gaseous TaF5(NH3), name: amminepentafluorotantalum by binary-encounter-Bethe (BEB) theory on G0W0 levels//ωB97X-D3(BJ) (remark: not checked against measurements) → σ_ion (total, electron impact, 200 eV) 11.4 Å², σ_ion (total, electron impact, 500 eV) 7.50 Å², σ_ion (total, electron impact, 1000 eV) 4.76 Å²
gaseous RuF3(OH), name: trifluoro(hydroxo)ruthenium by binary-encounter-Bethe (BEB) theory on G0W0 levels//ωB97X-D3(BJ) (remark: not checked against measurements; a ground state's spin is unsure) → σ_ion (total, electron impact, 200 eV) 9.30 Å², σ_ion (total, electron impact, 500 eV) 6.08 Å², σ_ion (total, electron impact, 1000 eV) 3.85 Å²
gaseous GeCl3(OH), name: trichloro(hydroxy)germane by binary-encounter-Bethe (BEB) theory on G0W0 levels//ωB97X-D3(BJ) (remark: not checked against measurements) → σ_ion (total, electron impact, 200 eV) 10.9 Å², σ_ion (total, electron impact, 500 eV) 6.35 Å², σ_ion (total, electron impact, 1000 eV) 3.83 Å²
gaseous Al(CF3)Cl2, name: dichloro(trifluoromethyl)aluminium by binary-encounter-Bethe (BEB) theory on G0W0 levels//ωB97X-D3(BJ) (remark: not checked against measurements) → σ_ion (total, electron impact, 200 eV) 11.2 Å², σ_ion (total, electron impact, 500 eV) 6.86 Å², σ_ion (total, electron impact, 1000 eV) 4.24 Å²
gaseous CF3OH, name: trifluoromethanol by binary-encounter-Bethe (BEB) theory on G0W0 levels//ωB97X-D3(BJ) (remark: not checked against measurements) → σ_ion (total, electron impact, 200 eV) 6.23 Å², σ_ion (total, electron impact, 500 eV) 4.16 Å², σ_ion (total, electron impact, 1000 eV) 2.66 Å²